Calculated properties

r2SCAN+rVV10 predicts that KPbPS4 (P21/m) has a ΔE_f of -0.8 eV/atom.

r2SCAN+rVV10 predicts that Ta2VSe2S4 (R3m) has a ΔE_f of -1.1 eV/atom.

r2SCAN+rVV10 predicts that Cs3K3CaBr8 (R-3m) has a ΔE_f of -2.1 eV/atom.

r²SCAN predicts that Mg5In6Al (Immm) has a ΔE_f of -0.1 eV/atom.

r²SCAN gives Ti2Nb3Si4 (P21/c) a ΔE_f of -0.7 eV/atom.

r²SCAN gives Hf2GeSb (R3m) a ΔE_f of -0.6 eV/atom.

r2SCAN+rVV10 gives Rb4As2Se5 (Cm) a ΔE_f of -0.9 eV/atom.

r2SCAN+rVV10 gives gallium monosulfide (P-6m2) a ΔE_f of -0.8 eV/atom. When GaS (P63/mmc) is measured, the formation enthalpy is -46.4 kcal/mol (298 K, combustion calorimetry).

r2SCAN+rVV10 predicts that Ba8P3NBr4 (R-3m) has a ΔE_f of -1.7 eV/atom.

r²SCAN predicts that AgGaAl (C2/m) has a ΔE_f of 0.0 eV/atom.

r2SCAN+rVV10 predicts that Cu3SeAt (Cm) has a ΔE_f of -0.1 eV/atom.

r²SCAN predicts that BiCdS2Cl (Pnma) has a ΔE_f of -0.8 eV/atom.